PBEsol on HSE06 geometries predicts that the ruthenium interstitial in Si (charge 0, spin 1, about Td symmetry, nucleus: Si with 4 Si at 2.35 to 2.36 Å, 4.73 Å from the atom with the most spin, mean of 4 alike) has a net spin within the atom's Voronoi cell of -0.001 electrons.
DD-PBE0 on HSE06 geometries gives a chromium dopant on a silicon site in 4H-CSi [P6₃mc, No. 186] (4H polytype, charge +1, spin 1/2, on the hexagonal site of Si, about C1 symmetry, nucleus: Si with 4 C at 1.87 to 1.91 Å, 3.1 Å from the atom with the most spin, the higher in isotropic coupling's size of 2 such) a net spin within the atom's Voronoi cell of 0.009 electrons.
r²SCAN on HSE06 geometries predicts that a pair made of a carbon dopant on a nitrogen site and the oxygen interstitial in β-N₄Si₃ [P6₃/m, No. 176] (charge 0, spin 1/2, on the N site with 3 Si at a mean 1.74 Å, about Cs symmetry, nucleus: Si with 3 N at 1.71 to 1.74 Å and 1 C at 1.85 Å, 2.4 Å from the atom with the most spin) has a net spin within the atom's Voronoi cell of 0.003 electrons.
PBEsol on HSE06 geometries gives the boron interstitial in zinc-blende GeSi [F4̄3m, No. 216] (an ordered alloy, charge 0, spin 1/2, about Cs symmetry, nucleus: Ge with 4 Si at 2.41 to 2.47 Å, 3.47 Å from the atom with the most spin) (remark: this charge is never the stable one) a net spin within the atom's Voronoi cell of 0.026 electrons.
DD-PBE0 on HSE06 geometries predicts that a pair made of a nitrogen dopant on an oxygen site and an oxygen vacancy in ferroelectric orthorhombic HfO₂ (charge 0, spin 1/2, on the O site with 3 Hf at a mean 2.10 Å and the O site with 4 Hf at a mean 2.18 Å, about C1 symmetry, nucleus: Hf with 6 O at 2.10 to 2.21 Å, with the most spin) (remark: the electron may be partly the host's own) has a net spin within the atom's Voronoi cell of 0.283 electrons.
DD-PBE0 on HSE06 geometries predicts that interstitial F in α-quartz SiO2 [P3221] (charge 0, spin 1/2, about C1 symmetry, nucleus: Si with 4 O at 1.61 to 1.62 Å, 6.52 Å from the atom with the most spin) has a net spin within the atom's Voronoi cell of 0.000 electrons.